P1 Se2 Ti2 [R-3m, no. 166] / r2SCAN+rVV10 / nearest neighbours (Ti–P) 2.48 Å / nearest neighbours (Ti–Se) 2.55 Å
N4 Nd1 Pm2 Pr1 [P2/m, no. 10] / r2SCAN meta-GGA / nearest neighbours (Pm–N) 2.56 Å / nearest neighbours (Nd–N) 2.58 Å / nearest neighbours (Pr–N) 2.59 Å
Hg1 K1 Na1 S2 [Cmme, no. 67] / r2SCAN+rVV10 / nearest neighbours (Hg–S) 2.33 Å / nearest neighbours (Na–S) 2.77 Å / nearest neighbours (K–S) 3.40 Å
Ba1 Pb3 Pt1 [I4mm, no. 107] / r2SCAN meta-GGA / nearest neighbours (Pt–Pb) 2.70 Å / nearest neighbours (Ba–Pb) 3.73 Å
Li3PrP2 [P-3m1] / r2SCAN meta-GGA / nearest neighbours (Li–P) 2.52 Å / nearest neighbours (Li–Li) 2.61 Å / nearest neighbours (Pr–P) 3.01 Å
Ir8 La3 Mg1 [R3m, no. 160] / r2SCAN meta-GGA / nearest neighbours (Ir–Ir) 2.65 Å / nearest neighbours (La–Ir) 3.07 Å / nearest neighbours (Mg–Ir) 3.07 Å
Nb14 Ta1 Zn1 [P4/mmm, no. 123] / r2SCAN meta-GGA / nearest neighbours (Nb–Nb) 2.82 Å / nearest neighbours (Ta–Nb) 2.84 Å / nearest neighbours (Nb–Zn) 2.88 Å
Ba2 Co1 La2 O12 Te2 [R-3, no. 148] / r2SCAN+U / nearest neighbours (Te–O) 1.90 Å / nearest neighbours (Co–O) 2.11 Å / nearest neighbours (La–O) 2.51 Å / nearest neighbours (Ba–O) 2.70 Å